[PBEsol] Sn2Si4CGe5 [No. 146]: calculated bandgap = 0.0 eV